With DD-PBE0 on r²SCAN+rVV10 geometries, we obtain for rutile TiO2 with 4 La for Ti and 2 O vacancies in 8 formula units (lowest arrangement found, stress-free, space group Cc) (remark: not checked against measurements; the rutile cell is probably only metastable; the rutile cell is partly reconstructed) a computed bandgap of 4.85 eV. With HSE06 ΔSCF, we obtain for a Ga atom (bonded to 3 N at 1.87 Å; 2.4 Å from the defect's centre; 5.9 Å into the Al0.25Ga0.75N from the interface at the Ga face (0001) of Al0.25Ga0.75N) at an N vacancy (charge +3; 6.1 Å into the Al0.25Ga0.75N from the interface at the N face (000-1) of Al0.25Ga0.75N) in a stack of Al2O3 on Al0.25Ga0.75N(0001) (remark: atoms' shifts narrowly missed their lab check; one small model of the interface; the glass has partly ordered) an E_B(Ga 2p) − ⟨E_B⟩(Ga 2p inside defect-free Al₀.₂₅Ga₀.₇₅N) of 2.07 eV. With hybrid DFT (HSE06), we obtain for the point defect W_Ti in tetragonal barium titanium oxide in P4mm, No. 99 (remark: the perfect host is probably unstable at 0 K; a further charge may be stable) a max. stable charge state q of 2 e and a lowest stable net charge of 0.00 e. Calculations on the elementary step CH₃CH₂OH* + * → CH₃CHOH* + H* on Rh(111) with rev-vdW-DF2 yield a d(C–H) at the transition state for the bond being cleaved of 1.54 angstrom, an imaginary frequency of the transition state (magnitude, rigid slab) of 813 1/cm, a net Bader charge of the adsorbate at the transition state of 0.08 e and a change in forward activation energy on including zero-point energy of -0.18 eV. Calculations on the elementary step CH₃C(C)OH* + * → CH₂C(C)OH* + H* on Ir(211) with RPBE//rev-vdW-DF2 yield an E_a from the adsorbed reactant of 0.95 eV. Calculations on SiGe (F-43m) with 6.25% of the Si atoms replaced by B (1.5×10²¹ cm⁻³) (atomically ordered alloy, neutral dopants on a regular lattice, r2SCAN cell of the dopant-free crystal, SOC off) with DFT (r2SCAN) (remark: not checked against measurements) yield an E_F depth below E_V (undoped host in the RBA, same hole density p) of 0.451 eV and a D(E_F) for rigid bands of the pure host at matched hole density of 5.5e+21 per eV per cm³. With LAK on r²SCAN geometries, we obtain for an O atom (bonded to 1 In and 3 Zn; 2.75 Å from the defect) at an O vacancy holding two H (charge +2; as one H on metal and a hydroxyl; the missing O was bonded to 1 In, 1 Ga and 1 Zn; nearest metals Zn at 1.9 Å, In at 2.1 Å, Ga at 2.7 Å, Zn at 3.4 Å and Zn at 3.4 Å) in low-density amorphous structure of InGaZnO₄ at 5.53 grams per cubic centimetre (remark: such values missed their lab check; a learned potential made the glass; the sign means little, as η is near 1) a ¹⁷O C_Q of -1.47 MHz. With rev-vdW-DF2//r²SCAN+rVV10, we obtain for atomic H adsorbed on GaN(0001), with three F for every four top Ga atoms (coverage of 0.95 × 10¹⁴ cm⁻²) (remark: not checked against measurements; distant slab atoms move, so it may depend on the cell's size; the slab has an unscreened polarization field; a bond of the surface opens) an E_ad (negative values indicate attraction to the surface) of -1.89 eV and an adsorption energy using one-half the total energy of free H₂ as the zero of 0.54 eV.